{"compound": "W4Re2B3", "space_group": "I4/mcm", "method": "DFT (r2SCAN)", "mass per unit volume [g/cm3]": 17.54, "formation energy ΔEcp relative to the most competing phases [meV per atom]": 34, "cohesive energy Ec [eV atom⁻¹]": 7.53, "electronic density of states at the Fermi level N(EF) [per eV per atom]": 0.48}
{"compound": "ZnAl", "space_group": "R-3m", "method": "DFT (r2SCAN)", "V/N [Å^3/atom]": 15.3}
{"compound": "SiO2-LAU (0 CH2 bridges)", "method": "r2SCAN-D4", "bulk modulus under uniform strain [GPa]": 38.6, "Eb(H2O) [kJ/mol]": 33.7}
{"compound": "LaThAl3", "space_group": "Cmcm", "method": "DFT (r2SCAN)", "remark": "the magnetic order is undecided", "maximum local magnetic moment [μ_B]": 0.13, "μ0M [T]": 0.03, "absolute DOS spin polarization at EF [%]": 0.0, "energy of the lowest non-ferromagnetic order relative to the ferromagnetic state [meV per magnetic atom]": 2}
{"compound": "ScRuSi", "space_group": "P-62m", "method": "DFT (r2SCAN)", "total magnetic moment per atom [μB/atom]": 0.00}
{"compound": "Li3TcO5", "space_group": "P1", "method": "r2SCAN+rVV10", "formation energy from the elements [eV atom⁻¹]": -1.87}
{"compound": "ordered USb1.5As0.5", "space_group": "P-4m2", "method": "DFT (r2SCAN)", "maximum local magnetic moment [μ_B]": 2.21, "μ0M [T]": 0.00, "absolute DOS spin polarization at EF [%]": 0.0, "energy of the lowest non-ferromagnetic order relative to the ferromagnetic state [meV per magnetic atom]": -112}
{"compound": "ZrOSe", "space_group": "P4/nmm", "method": "DFT (r2SCAN)", "⟨γ⟩_Wulff [J m⁻²]": 0.31, "Wulff area fraction of the main facet family [%]": 79, "Wulff shape flatness": 7.05, "elongation of the Wulff polyhedron": 1, "sphericity Ψ of the equilibrium particle shape": 0.52, "E_form (5 nm NP) [eV atom⁻¹]": -2.534}
{"compound": "NaBO2", "space_group": "R-3c", "method": "DFT (r2SCAN)", "calculated direct gap Eg^dir [eV]": 4.91}
{"compound": "ReSbO6", "space_group": "R-3", "method": "hybrid DFT (HSE06)", "calculated energy band gap [eV]": 3.06}
{"compound": "hP16-WB3", "space_group": "P63/mmc", "system": "(10-10) surface", "method": "DFT (r2SCAN)", "surface energy γ [J m⁻²]": 3.63}
{"compound": "CaPb(OH)4(100) surface", "space_group": "P2/m", "method": "r2SCAN+rVV10", "valence band maximum below the vacuum level [eV]": 3.81}